Simulation summary

We ran PBE+D3(BJ) on ordered HfS1.2Se0.8 in P3m1, no. 156 (-1% biaxial strain in the (0001) plane) and found that its lattice strain Δd/d0 of the (0001) planes is 0.407 %. When ordered WSe1.75Te0.25 in P3m1, no. 156 (-3% biaxial strain in the (0001) plane) is calculated with PBE+D3(BJ), the lattice strain Δd/d0 of the (0001) planes is 1.228 %. We ran GGA-PBE on ordered Ga0.5Al0.5N in P3m1, no. 156 (+3.6% biaxial strain in the (0001) plane) and found that its lattice strain Δd/d0 of the (0001) planes is -1.339 %. We ran GGA-PBEsol on the Ca-Mg-Nb compound CaMg14Nb in P-6m2, no. 187 (+0.8% biaxial strain in the (0001) plane) and found that its lattice strain Δd/d0 of the (0001) planes is -0.306 %. When C14 YOs2 in P63/mmc (-3% biaxial strain in the (0001) plane) is calculated with r²SCAN, the lattice strain Δd/d0 of the (0001) planes is 3.026 %. We ran PBE+D3(BJ) on TiSnS3Se in P3m1 (-1.5% biaxial strain in the (0001) plane) and found that its lattice strain Δd/d0 of the (0001) planes is 0.991 %. When the Mn-Co compound MnCo3 in R-3m, no. 166 (-1% biaxial strain in the (0001) plane) is calculated with GGA-PBEsol, the lattice strain Δd/d0 of the (0001) planes is 0.643 %. We ran PBE+D3(BJ) on ordered ZrS0.25Se1.5Te0.25 in P3m1, no. 156 (+0.5% biaxial strain in the (0001) plane) and found that its lattice strain Δd/d0 of the (0001) planes is -0.222 %. We ran GGA-PBEsol on wurtzite BeO (+1% biaxial strain in the (0001) plane) and found that its lattice strain Δd/d0 of the (0001) planes is -0.383 %. We ran GGA-PBE on NiAs-type MnSe (+3% biaxial strain in the (0001) plane) and found that its lattice strain Δd/d0 of the (0001) planes is -2.116 %. When alpha-quartz SiO2 in P3121, no. 152 (-1.2% biaxial strain in the (0001) plane) is calculated with GGA-PBEsol, the lattice strain Δd/d0 of the (0001) planes is 0.211 %. We ran GGA-PBE on ordered Ga0.2Al0.8Sb in R3m, no. 160 (+1.5% biaxial strain in the (0001) plane) and found that its lattice strain Δd/d0 of the (0001) planes is -0.728 %. When C1 Hf2 N4 Ti3 in R3m, no. 160 (-1% biaxial strain in the (0001) plane) is calculated with GGA-PBE, the lattice strain Δd/d0 of the (0001) planes is 0.726 %. When Ru2PtNi in P3m1 (-1.5% biaxial strain in the (0001) plane) is calculated with r²SCAN, the lattice strain Δd/d0 of the (0001) planes is 1.263 %. When 3R-WS2 in R3m, no. 160 (-3.6% biaxial strain in the (0001) plane) is calculated with PBE+D3(BJ), the lattice strain Δd/d0 of the (0001) planes is 1.848 %. When C2 Cr4 Si1 Zn1 in P-6m2, no. 187 (+0.8% biaxial strain in the (0001) plane) is calculated with GGA-PBEsol, the lattice strain Δd/d0 of the (0001) planes is -0.643 %. We ran GGA-PBE on ordered CuIn0.5Ga0.5O2 in P-3m1, no. 164 (-1.2% biaxial strain in the (0001) plane) and found that its lattice strain Δd/d0 of the (0001) planes is 0.588 %. When hexagonal delafossite CuScO2 (-3% biaxial strain in the (0001) plane) is calculated with GGA-PBEsol (remark: doubtful), the lattice strain Δd/d0 of the (0001) planes is 1.696 %. We ran PBE+D3(BJ) on γ-GaSe in R3m (+1.5% biaxial strain in the (0001) plane) and found that its lattice strain Δd/d0 of the (0001) planes is -1.010 %. We ran rev-vdW-DF2 on Mo4STe7 in P3m1 (+1.2% biaxial strain in the (0001) plane) and found that its lattice strain Δd/d0 of the (0001) planes is -0.596 %. When beta-Ge3N4 in P63/m (+1% biaxial strain in the (0001) plane) is calculated with GGA-PBE, the lattice strain Δd/d0 of the (0001) planes is -0.434 %. When FePt2Ni4 in R-3m (-2.4% biaxial strain in the (0001) plane) is calculated with GGA-PBE, the lattice strain Δd/d0 of the (0001) planes is 1.703 %. We ran GGA-PBE on Al1 Ga5 N5 P1 in P3m1, no. 156 (+4.5% biaxial strain in the (0001) plane) and found that its lattice strain Δd/d0 of the (0001) planes is -2.143 %. When Zn3GeO4 in R3m (+1% biaxial strain in the (0001) plane) is calculated with rev-vdW-DF2, the lattice strain Δd/d0 of the (0001) planes is -0.821 %. When ScZnInO4 in R3m (-1% biaxial strain in the (0001) plane) is calculated with GGA-PBE, the lattice strain Δd/d0 of the (0001) planes is 0.784 %. We ran PBE+D3(BJ) on NbMo2ReS8 (niobium molybdenum rhenium sulfide) in P-6m2, no. 187 (-1.6% biaxial strain in the (0001) plane) and found that its lattice strain Δd/d0 of the (0001) planes is 0.569 %. We ran GGA-PBE on the Pd-Ni compound PdNi in R-3m, no. 166 (-1.5% biaxial strain in the (0001) plane) and found that its lattice strain Δd/d0 of the (0001) planes is 1.133 %. When C1 Hf3 N2 in P-3m1, no. 164 (+0.8% biaxial strain in the (0001) plane) is calculated with GGA-PBE, the lattice strain Δd/d0 of the (0001) planes is -0.498 %. We ran GGA-PBE on the Mn-Co-Ga compound Mn3Co3Ga2 in R-3m, no. 166 (+1.2% biaxial strain in the (0001) plane) (remark: doubtful) and found that its lattice strain Δd/d0 of the (0001) planes is -0.550 %. When C1 Si6 Sn1 in R3m, no. 160 (+0.5% biaxial strain in the (0001) plane) is calculated with GGA-PBE, the lattice strain Δd/d0 of the (0001) planes is -0.253 %. We ran PBE+D3(BJ) on WMoS4 in R3m (+2% biaxial strain in the (0001) plane) and found that its lattice strain Δd/d0 of the (0001) planes is -0.988 %. We ran GGA-PBEsol on LaRu3Si2 (lanthanum ruthenium silicide) in P6/mmm, no. 191 (-1.2% biaxial strain in the (0001) plane) and found that its lattice strain Δd/d0 of the (0001) planes is 1.203 %.